When cyclo[C(CH₂CH₃)(O)CHCHCHCH]* on Mo(110) is calculated with r2SCAN+rVV10//rev-vdW-DF2 (remark: the same calculation in rev-vdW-DF2 missed its lab check), the formation energy relative to CH₄(g), H₂O(g) and H₂(g) is 4.91 eV. When adsorbed CH₃CH(CH₃)CH₂C(CH₃)CH₃ on Ru(0001) is calculated with optB88-vdW//rev-vdW-DF2 (remark: the same calculation in rev-vdW-DF2 missed its lab check), the formation energy relative to CH₄(g) and H₂(g) is 3.63 eV. When F interstitial in amorphous InGaZnO₄ (at a site where it rests at charge -1 as a fluoride ion, with F bonded to In at 2.12 Å, Zn at 2.23 Å, In at 2.28 Å, Fermi level at the conduction band minimum, against ½F2) is calculated with HSE06 (relaxed in HSE06) (remark: a learned potential made the glass; not checked against measurements; one site in one model; includes a lasting rearrangement of the glass), the defect formation energy, q = -1 is -3.28 eV. When Rh(CH₂CHCH₂)₂ on CO-precovered Rh(111) (5.7 CO/nm²) (1.57 nm² cell) is calculated with optB88-vdW//rev-vdW-DF2 (remark: the same calculation in rev-vdW-DF2 missed its lab check on clean surfaces), the energy of formation from Rh(s), CH₄(g) and H₂(g) is 4.61 eV.